First-principles data

Tl2ThSe3 (C2/m) was studied in HSE, where its calculated minimum direct band gap equals 2.61 eV, its calculated band gap with SOC equals 2.14 eV and its calculated E_g^dir (with SOC) equals 2.39 eV.
La3Zn2Ga (#123) was studied in r²SCAN (remark: metallic, and in good metals electrons carry most of the heat), where its Pugh's ductility index (B/G) equals 1.97, its longitudinal sound velocity equals 3.61 km s⁻¹, its transverse sound velocity equals 1.99 km s⁻¹, its average sound velocity equals 2.22 km s⁻¹, its θ_D equals 221 K and its amorphous limit of the lattice thermal conductivity equals 0.47 W m⁻¹ K⁻¹.
Within r²SCAN, Ba3AlN3 (#14) is found to have a bulk elastic modulus of 64 GPa.
Bi3Te2Se2 (C2/m) was studied in r²SCAN+rVV10, where its real relative permittivity (n² − k²) at 633 nm equals 21 and its optical dielectric constant (imaginary part, 633 nm) equals 22.
C17H19Co (#4) was studied in r²SCAN+rVV10, where its V_zz at the Co nucleus equals 12.4 ×10²¹ V/m², its EFG asymmetry parameter η at the Co site equals 0.33, its magnitude of C_Q(Co) equals 126 MHz and its highest-frequency Co NQR line equals 26.6 MHz.
KPb(CO3)2 (C2/c) was studied in r²SCAN, where its g(E_F) equals 0.23 per eV per atom.
RbMnTiCl6 (#15) was studied in HSE, where its calculated band gap equals 2.74 eV.
Within r²SCAN, Y2ScCu (P4mm) is found to have a ρλ figure of merit along the worst transport axis of 42.0 ×10⁻¹⁶ Ω m² and a charge-current spin polarization P_j of -10 %.
Cd4TeSe3 (#215) was studied in r²SCAN+rVV10, where its Pugh's ductility index (B/G) equals 3.61, its longitudinal sound velocity equals 3.50 km s⁻¹, its transverse sound velocity equals 1.58 km s⁻¹, its average sound velocity equals 1.78 km s⁻¹, its θ_D equals 171 K and its amorphous limit of the lattice thermal conductivity equals 0.38 W m⁻¹ K⁻¹.
Li8Bi2Po (Immm) was studied in r²SCAN, where its calculated minimum direct band gap equals 1.05 eV and its calculated band gap with SOC equals 0.54 eV.
Within r²SCAN+rVV10, Y4C2Se (#166) is found to have an ε_2^inter(0.5 eV) of 27, an ε_2^inter(0.75 eV) of 13, an ε_2^inter(1 eV) of 5.3, an ε_2^inter(1.25 eV) of 3.1, an ε_2^inter(1.5 eV) of 3.7 and an ε_2^inter(2 eV) of 7.4.
Within r²SCAN, CuIn3Ga3Ge2 (#189) is found to have a formation energy of 0.11 eV/atom.
Within r²SCAN, La6CrSn2S14 (#1) is found to have a nearest-neighbour Sn–S distance of 2.35 Å, a nearest-neighbour Cr–S distance of 2.50 Å and a nearest-neighbour La–S distance of 2.81 Å.
Within r²SCAN+U, K2LiPuBr6 (#14) is found to have a net magnetization of 0.50 Bohr magnetons per atom.
Within r²SCAN, LaFeGe2 (#2) is found to have an avg. Bader vol. (La) of 22.3 Å³, an avg. Bader vol. (Fe) of 14.2 Å³ and an avg. Bader vol. (Ge) of 22.2 Å³.
Within HSE, K2AgPS4 (P-1) is found to have a calculated band gap of 3.42 eV.